DFT results

Within r2SCAN+rVV10, a (100) slab of CaMnIrGe2 (calcium manganese iridium germanide) [I-4m2] (4.0 Å film) is found to have an average DOS within approximately ±0.2 eV of the Fermi level of 0.583 states/eV per atom, a near-EF spin polarization of 7.61 % and a maximum local spin moment of 4.051 μ_B.
Within r2SCAN, a (11-20)-oriented intermetallic FeCo6Pd surface [P3m1] (6.3 Å film) is found to have an average DOS within approximately ±0.2 eV of the Fermi level of 0.746 states/eV per atom, a near-EF spin polarization of -62.95 % and a maximum local spin moment of 3.158 μ_B.
a (0001)-oriented intermetallic Ni2ZnAl2 surface [P-3m1] (14.6 Å film) was studied in MS-PBEl, where its average DOS within approximately ±0.2 eV of the Fermi level equals 0.473 states/eV per atom.
Within r2SCAN+SOC, a (11-20) slab of Zr2GaN (zirconium gallium nitride) [R3m] (4.8 Å film) is found to have an average DOS within approximately ±0.2 eV of the Fermi level of 0.636 states/eV per atom.